compound, space group, system, method, remark, result
hexagonal boron nitride, -, "Mg–N defect pair (Mg_B–N_B), at the measured lattice, charge -1", DFT (r2SCAN), -, Bader charge of N (one atom 3.0 Å from the defect's centre) -1.53 e; Bader charge of B (mean over 2 atoms 3.1 Å from the defect's centre) 2.21 e; Bader charge of N (one atom 3.2 Å from the defect's centre) -2.28 e; Bader charge of B (one atom 3.4 Å from the defect's centre) 2.21 e; Bader charge of B (one atom 3.5 Å from the defect's centre) 2.21 e; Bader charge of B (one atom 3.6 Å from the defect's centre) 2.21 e
uncovered (111) face of palladium, -, "N atom (in C6H14NSi; bonded to 2 C and Si) of reacted SiH3(NiPr2) (split into C6H14NSi (on Pd) and 3 × H (on Pd)), coverage 0.95 per nm²", r2SCAN on r2SCAN+rVV10 geometries, other products may be lower, "Bader charge of N (ground state) -1.56 e; Bader charge of N (with the core hole, counting its charge) -1.34 e; adsorbate's gain of Bader electrons with the core hole (which overstates the charge transfer) 0.76"
"bare (010) surface of NiSi (space group Pnma, b < a and b < c)", -, "N atom (bonded to 2 C and Hf, and to Si of the surface; one of 2 alike) of intact adsorbed Hf(NEtMe)4, coverage 0.44 per nm²", r2SCAN on r2SCAN+rVV10 geometries, "the thin slab distorts; the surface is metastable, as it has a lower form", "Bader charge of N (ground state) -1.48 e; Bader charge of N (with the core hole, counting its charge) -1.32 e; adsorbate's gain of Bader electrons with the core hole (which overstates the charge transfer) 0.49; range of the initial-state N 1s shifts over the like atoms (highest less lowest) 0.14 eV"
uncovered (0001) face of ruthenium, -, "N atom (bonded to 2 C and W) of intact adsorbed W(NtBu)2(NMe2)2, coverage 0.63 per nm²", r2SCAN on r2SCAN+rVV10 geometries, "partly dissociated, with a bond stretched by over 18%; at best metastable, as a reacted form is lower", "Bader charge of N (ground state) -1.23 e; Bader charge of N (with the core hole, counting its charge) -1.18 e; adsorbate's gain of Bader electrons with the core hole (which overstates the charge transfer) 0.77"
(0001) face of beta-Si3N4 bearing 6.0 OH and 6.0 NH species per square nanometre, -, "surface N atom (bonded to 2 H and 2 Si; donating 2 H bonds to O; 1.3 Å below the adsorbate-free surface's top heavy atom) beside intact adsorbed BCl3, coverage 0.67 per nm²", r2SCAN on r2SCAN+rVV10 geometries, "the surface is metastable, as it has a lower form; a bond of the surface opens", "Bader charge of N (ground state) -1.82 e; Bader charge of N (with the core hole, counting its charge) -1.57 e"
clean GaAs(110) surface, -, "N atom (bonded to 2 C and Si, and to Ga of the surface) of intact adsorbed SiH(NMe2)3, coverage 0.74 per nm²", r2SCAN on r2SCAN+rVV10 geometries, -, "Bader charge of N (ground state) -1.47 e; Bader charge of N (with the core hole, counting its charge) -1.31 e; adsorbate's gain of Bader electrons with the core hole (which overstates the charge transfer) 0.24"
clean monoclinic HfO2(-111) surface, -, "N atom (bonded to 2 C and Zr, and to Hf of the surface; N-C 1.46 to 1.47 Å, N-Zr 2.30 Å, N-surface Hf 2.30 Å) of intact adsorbed ZrCp(NMe2)3, coverage 0.76 per nm²", r2SCAN on r2SCAN+rVV10 geometries, -, "Bader charge of N (ground state) -1.30 e; Bader charge of N (with the core hole, counting its charge) -1.21 e; adsorbate's gain of Bader electrons with the core hole (which overstates the charge transfer) 0.20"
bare (100)-oriented germanium surface with asymmetric dimers in a primitive (2×2) pattern, -, "N atom (bonded to 2 C and Si) of intact adsorbed SiH3(NiPr2), coverage 0.78 per nm²", r2SCAN on r2SCAN+rVV10 geometries, -, "Bader charge of N (ground state) -1.55 e; Bader charge of N (with the core hole, counting its charge) -1.33 e; adsorbate's gain of Bader electrons with the core hole (which overstates the charge transfer) 0.22"
hydroxylated monoclinic ZrO2(-111) surface (4.5 bridging OH/nm²), -, "N atom (bonded to 2 C and Hf; one of 2 alike) of intact adsorbed Hf(NMe2)4, coverage 0.75 per nm²", r2SCAN on r2SCAN+rVV10 geometries, a bond of the surface opens, "Bader charge of N (ground state) -1.28 e; Bader charge of N (with the core hole, counting its charge) -1.20 e; adsorbate's gain of Bader electrons with the core hole (which overstates the charge transfer) 0.20; range of the initial-state N 1s shifts over the like atoms (highest less lowest) 0.29 eV"
wurtzite gallium(III) nitride, #186, "In–Sc defect pair (In_Ga–Sc_Ga), charge 0", DFT (r2SCAN), -, Bader charge of N (one atom 1.3 Å from the defect's centre) -1.64 e; Bader charge of N (one atom 2.2 Å from the defect's centre) -1.68 e; Bader charge of N (mean over 2 atoms 2.7 Å from the defect's centre) -1.60 e; Bader charge of N (mean over 2 atoms 3.2 Å from the defect's centre) -1.67 e; Bader charge of N (one atom 3.6 Å from the defect's centre) -1.60 e; Bader charge of Ga (one atom 4.0 Å from the defect's centre) 1.60 e
"hydroxylated hexagonal La2O3(0001), with 10.0 OH per nm²", -, "N atom (in C7H11NZr; bonded to 2 C and Zr; accepting an H bond from O) of the adsorbed product of the step O-H* + O-Zr(C5H5)(NMe2)2* → (O)2Zr(C5H5)(NMe2)* + HNMe2 (earlier: ZrCp(NMe2)3 binds at O-H and loses NMe2 as HNMe2), coverage 0.83 per nm²", r2SCAN on r2SCAN+rVV10 geometries, "one of several forms of this termination; the surface is metastable, as it has a lower form; the product may have lower forms", Bader charge of N (ground state) -1.27 e
tungsten monocarbide, #187, "N interstitial defect (N_i), most stable site, N takes a site of C and pushes that atom out, N next to 1 C, host C displaced off the lattice sites", DFT (r2SCAN), -, Bader charge of N -1.51 e; Bader volume of N 7.6 Å³
a-HfO2 between two TaN(001) contacts (4.8 extra O/nm²), -, N atom (bonded to 1 Al at 1.93 Å and 4 Ta at 2.16 to 2.37 Å; bonded to the added Al; 0.3 Å into the electrode from the electrode's outer plane) at Al on Ta's site (in the electrode's outer plane) in a stack, DFT (r2SCAN), "one small model of the interface; the stack has a lower, rebuilt form", Bader charge of N (ground state) -1.90 e
"(2×1)-reconstructed Si(100) surface with one Si–NH2 and one Si–H per dimer, all Si–NH2 on the same side of the row", -, "surface N atom (bonded to 2 H and Si, and to Si of the adsorbate; donating an H bond to N; 0.1 Å below the adsorbate-free surface's top heavy atom) beside intact adsorbed Si2Cl6, coverage 0.85 per nm²", r2SCAN on r2SCAN+rVV10 geometries, -, "Bader charge of N (ground state) -1.70 e; Bader charge of N (with the core hole, counting its charge) -1.50 e"
bare AlN(10-10), -, "N atom (bonded to 2 C and Si, and to Al of the surface) of intact adsorbed SiH3(NMe2), coverage 1.08 per nm²", r2SCAN on r2SCAN+rVV10 geometries, "at best metastable, as a reacted form is lower", "Bader charge of N (ground state) -1.49 e; Bader charge of N (with the core hole, counting its charge) -1.33 e; adsorbate's gain of Bader electrons with the core hole (which overstates the charge transfer) 0.20"
niobium trialuminide, #139, "nitrogen trapped by the aluminum vacancy, the lowest of the inequivalent Al sites, N next to 3 Al and 2 Nb", DFT (r2SCAN), -, Bader charge of N -2.16 e; Bader volume of N 14.4 Å³
rock-salt magnesia, -, "B–N defect pair (B_Mg–N_O), charge 0, atom: N with 1 B at 1.41 Å and 5 Mg at 2.12 to 2.28 Å, part of the defect", DFT (r2SCAN), -, Bader charge of N (ground state) -2.29 e
uncovered (110) face of molybdenum, -, "N atom (in C4H12N2Ti; bonded to 2 C and Ti) of the adsorbed product of the step Ti(NMe2)3* → Ti(NMe2)2* + NMe2* (earlier: Ti(NMe2)4 dissociates at its bond to NMe2), coverage 0.89 per nm²", r2SCAN on r2SCAN+rVV10 geometries, the product may have lower forms, Bader charge of N (ground state) -1.27 e
uncovered (111) face of aluminum, -, "N atom (bonded to 2 C and Sn; one of 2 alike) of intact adsorbed Sn(NMe2)4, coverage 0.91 per nm²", r2SCAN on r2SCAN+rVV10 geometries, "partly dissociated, with a bond stretched by over 18%; at best metastable, as a reacted form is lower", Bader charge of N (ground state) -1.28 e
hydroxyl-covered (0001) face of alpha-Al2O3 bearing 15.3 bridged OH groups per square nanometre, -, "N atom (in C7H11NZr; bonded to 2 C and Zr; accepting an H bond from O) of the adsorbed product of the step O-H* + O-Zr(C5H5)(NMe2)2* → (O)2Zr(C5H5)(NMe2)* + HNMe2 (earlier: ZrCp(NMe2)3 binds at O-H and loses NMe2 as HNMe2), coverage 0.73 per nm²", r2SCAN on r2SCAN+rVV10 geometries, the product may have lower forms, "Bader charge of N (ground state) -1.30 e; Bader charge of N (with the core hole, counting its charge) -1.22 e; adsorbate's gain of Bader electrons with the core hole (which overstates the charge transfer) 0.21"
beta-gallia, #12, "N–S defect pair (N_O–S_O), charge +3, on the O site with 3 Ga at 1.84 to 1.94 Å, atom: N with 1 S at 1.62 Å and 3 Ga at 1.95 to 2.26 Å, part of the defect", DFT (r2SCAN), -, Bader charge of N (ground state) -1.53 e
uncovered (111) face of platinum, -, "N atom (in C6H18N3Si; bonded to 2 C and Si, and to Pt of the surface; one of 2 alike) of reacted SiH(NMe2)3 (split into C6H18N3Si (on Pt) and H (on Pt)), coverage 0.94 per nm²", r2SCAN on r2SCAN+rVV10 geometries, other products may be lower, "Bader charge of N (ground state) -1.37 e; Bader charge of N (with the core hole, counting its charge) -1.27 e; adsorbate's gain of Bader electrons with the core hole (which overstates the charge transfer) 0.68"
2H-tungsten(IV) selenide, -, "N–Ta defect pair (N_Se–Ta_W), 2H polytype, at the measured lattice, charge 0, atom: N with 2 W at 2.00 Å and 1 Ta at 2.02 Å, part of the defect", DFT (r2SCAN), -, Bader charge of N (ground state) -1.27 e
bare TiN(100), -, "surface N atom (bonded to 5 Ti, and to Zr of the adsorbate; 0.1 Å above the adsorbate-free surface's top heavy atom) beside the adsorbed product of the step Zr(NEtMe)4 → Zr(NEtMe)3* + NEtMe*, coverage 0.86 per nm²", r2SCAN on r2SCAN+rVV10 geometries, the product may have lower forms, "Bader charge of N (ground state) -1.91 e; Bader charge of N (with the core hole, counting its charge) -1.58 e"
uncovered (111) face of copper, -, "N atom (bonded to 2 C and Si, and to Cu of the surface) of intact adsorbed SiH3(NEt2), coverage 1.14 per nm²", r2SCAN on r2SCAN+rVV10 geometries, -, "Bader charge of N (ground state) -1.46 e; Bader charge of N (with the core hole, counting its charge) -1.30 e; adsorbate's gain of Bader electrons with the core hole (which overstates the charge transfer) 0.61"
4H-SiC(0001) surface functionalized with one OH at each top-layer Si site, -, "N atom (in C6H18N3Ti; bonded to 2 C and Ti; one of 3 alike) of the adsorbed product of the step O-H* + Ti(NMe2)4 → O-Ti(NMe2)3* + HNMe2, coverage 1.02 per nm²", r2SCAN on r2SCAN+rVV10 geometries, an idealized termination; the product may have lower forms, "Bader charge of N (ground state) -1.25 e; Bader charge of N (with the core hole, counting its charge) -1.18 e; adsorbate's gain of Bader electrons with the core hole (which overstates the charge transfer) 0.16; range of the initial-state N 1s shifts over the like atoms (highest less lowest) 0.16 eV"